Simulation summary

formula  space group  method  result
AuGe(PO4)2  C2/m  r2SCAN shifted to the HSE06 gap  refractive index for 589 nm light polarised at an angle of 4° to the a-axis 1.93; n (E ∥ b, λ = 589 nm) 2.19; refractive index n for 589 nm light polarised almost normal to the a–b plane 2.32
tetragonal Cs2CdBr2Cl2  I4/mmm, No. 139  r2SCAN+rVV10 shifted to the HSE06 gap  static index of refraction (electronic only) 1.75; clamped-ion dielectric permittivity ε(∞) 3.06; real part of the complex refractive index at 589 nm 1.78; optical anisotropy Δn in the long-wavelength limit 0.032; optical anisotropy Δn (589 nm) 0.037; νd 32